Calculated properties

| Compound | Symmetry | System | Theory | Remark | Result | experimental value |
|---|---|---|---|---|---|---|
| HfMoCN | R3m | - | PBEsol | - | density of states within about 0.2 eV of the Fermi energy 0.395 states/eV per atom; average vF 5.109 10⁵ m/s | - |
| δ-WN | P-6m2 | +3% biaxial strain in the (0001) plane | LDA | doubtful: the k-mesh, or the interpolation on it, may be too coarse | density of states within about 0.2 eV of the Fermi energy 0.504 states/eV per atom | - |
| TiMoN2 | P-3m1 | - | r2SCAN | doubtful | density of states within about 0.2 eV of the Fermi energy 0.253 states/eV per atom | - |
| FePdB2 | Pmc21 | - | PBEsol | doubtful | density of states within about 0.2 eV of the Fermi energy 0.301 states/eV per atom | - |
| Pd2SnGe | Pmn2_1 | - | TPSS | - | density of states within about 0.2 eV of the Fermi energy 0.251 states/eV per atom | - |
| rock-salt HfC | Fm-3m | -1% biaxial strain in the (110) plane | WC | - | density of states within about 0.2 eV of the Fermi energy 0.144 states/eV per atom | - |
| beta-brass (CuZn) | Pm-3m | - | PBE | - | density of states within about 0.2 eV of the Fermi energy 0.247 states/eV per atom | - |
| Cr4MoCAs4 | P3m1 | on the lattice of W4MoCAs4 | PBEsol | - | density of states within about 0.2 eV of the Fermi energy 0.819 states/eV per atom; spin polarisation in the vicinity of the Fermi level 9.94 %; maximum atom-resolved spin moment 2.258 μB | - |
| NbN | P6_3mc | - | PBEsol | - | density of states within about 0.2 eV of the Fermi energy 0.294 states/eV per atom; average vF 3.333 10⁵ m/s; total energy with respect to the NaCl-type structure 282.6 meV/atom | - |
| CaAl2Ge2 | P-3m1 | - | WC | - | density of states within about 0.2 eV of the Fermi energy 0.119 states/eV per atom | - |
| W4GaAlC2 | P-6m2 | - | PBEsol | - | density of states within about 0.2 eV of the Fermi energy 0.558 states/eV per atom | - |
| CoFe | Pm-3m | - | PBE | - | density of states within about 0.2 eV of the Fermi energy 0.813 states/eV per atom; spin polarisation in the vicinity of the Fermi level -68.33 %; maximum atom-resolved spin moment 2.638 μB | ordered moment = 3 μB (B2, for Fe, ordered alloy, approximate value, polarised neutron diffraction) |
| YB2 | P6/mmm | in the ScB2 lattice | rev-vdW-DF2 | - | density of states within about 0.2 eV of the Fermi energy 0.401 states/eV per atom; average vF 5.376 10⁵ m/s | - |
| cubic perovskite NiAgF3 | Pm-3m | - | PBEsol | doubtful | density of states within about 0.2 eV of the Fermi energy 0.364 states/eV per atom; VRH shear modulus G 26.40 GPa; Young's modulus (Voigt–Reuss–Hill average) 73.32 GPa; stiffness matrix element C11 169.8 GPa; stiffness matrix element C12 79.54 GPa; stiffness matrix element C44 18.15 GPa | - |
| MoFeIn | I4mm | in the MoFeAl lattice | LAK | - | density of states within about 0.2 eV of the Fermi energy 0.472 states/eV per atom; average vF 4.526 10⁵ m/s; spin polarisation in the vicinity of the Fermi level -13.27 %; maximum atom-resolved spin moment 2.013 μB | - |
| GaPb2BiO6 | Fm-3m | in the ScPb2BiO6 lattice | BLYP | doubtful | density of states within about 0.2 eV of the Fermi energy 0.165 states/eV per atom | - |
| MnVSi2 | P2_1 | uniaxially strained by -3.6% along [010], zero transverse strain | PBEsol | - | density of states within about 0.2 eV of the Fermi energy 0.825 states/eV per atom; spin polarisation in the vicinity of the Fermi level 5.04 %; maximum atom-resolved spin moment 0.571 μB; strain energy 20.39 meV/atom; uniaxial stress (+ tensile, − compressive) -15.22 GPa | - |
| D022-TiGa3 | I4/mmm | under biaxial strain of +1.6% in the (100) plane | PBEsol | - | density of states within about 0.2 eV of the Fermi energy 0.347 states/eV per atom; average vF 5.680 10⁵ m/s; strain energy 4.150 meV/atom | - |
| TaNbCN | P-6m2 | -2% biaxial strain in the (0001) plane | PBEsol | - | density of states within about 0.2 eV of the Fermi energy 0.467 states/eV per atom; strain energy 21.61 meV/atom; average in-plane stress (tensile positive) -15.92 GPa | - |
| PbCaCu2Se4 | P4/mmm | - | r2SCAN | - | density of states within about 0.2 eV of the Fermi energy 0.299 states/eV per atom | - |
| HfTi2NbSi4 | Pmmm | under biaxial strain of +2.4% in the (001) plane | PBE | - | density of states within about 0.2 eV of the Fermi energy 0.595 states/eV per atom; strain energy 8.219 meV/atom; average in-plane stress (tensile positive) 3.398 GPa | - |
| YPdGe | F-43m | - | PBE | - | density of states within about 0.2 eV of the Fermi energy 1.138 states/eV per atom; average vF 2.585 10⁵ m/s | - |
| CaLaSn6 | P4/mmm | - | SCAN | - | density of states within about 0.2 eV of the Fermi energy 0.412 states/eV per atom | - |
| ZnCd3O4 | I4mm | - | rVV10 | - | density of states within about 0.2 eV of the Fermi energy 0.111 states/eV per atom | - |